{"formula": "defect chalcopyrite CdIn2Te4", "case": "substitutional Ga impurity at the Cd site, site fraction 1/5", "xc": "MACE-MPA-0 (machine-learned potential)", "substitution energy E_sub [eV]": 0.43}
{"formula": "YAlO3", "sg": "No. 167", "lab value": "YAlO3 (perovskite, Pnma): formation enthalpy = -1813.4 kJ/mol (298 K)", "xc": "SevenNet-0 (machine-learned potential)", "E_form [eV per atom]": -3.32}